Computed values

Crystal; Symmetry; Case; Functional; Remark; Result
trigonal antimony telluride (Sb2Te3); P-3m1, #164; -; HSE06+D3; -; calculated minimum direct band gap 0.607 eV
Sc3Sb2Te; P63/mmc; -1% uniaxial strain along [1-100]; MACE-MPA-0 (machine-learned potential); -; volume 25.5 A^3/atom
CaAuZn3; I4mm; -; PET-OMat-S (machine-learned potential); without LO-TO splitting; highest optical phonon frequency at Γ 191 cm^-1
tetragonal Ga2CuPS2; I-4m2, #119; +1.5% axial strain in the [001] direction; sX-LDA; -; calculated band gap 1.55 eV
tetragonal Pt2BaSb2; I4/mmm, #139; -; DFT (LDA); -; E_f -0.68 eV per atom
Sn2BiSbTe5; P1; P1 order with 33% unlike pairs; PET-OMat-S (machine-learned potential); -; energy difference ΔE with respect to the Cm ordered configuration 0.267 meV atom⁻¹
Ca3V2O6; R-3c; -; DFT-r2SCAN; -; calculated band gap 0.00 eV
cubic NiInF3; Pm-3m, #221; -; PBEsol+U; -; volume 13.5 A^3/atom
monoclinic C2H8CdI2N4O2; P2_1/c, #14; -; HSE06+D3; -; volume 13.9 A^3/atom
SrRh4P3; P4/mmm; -; DFT-HSE06; -; average DOS within approximately ±0.2 eV of the Fermi level 0.236 states/eV per atom
tetragonal SnRuSr2O6; P4/mmm, #123; -; SevenNet-l3i5 (machine-learned potential); -; E_f -1.93 eV per atom
tetragonal Co2MgGe; P4/mmm, #123; -; mBEEF; -; "average DOS within approximately ±0.2 eV of the Fermi level 0.311 states/eV per atom; Fermi-surface average of v_F 4.503 10⁵ m/s; spin polarisation of the electronic states near the Fermi level 31.95 %; largest atomic spin magnetic moment 0.305 μ_B"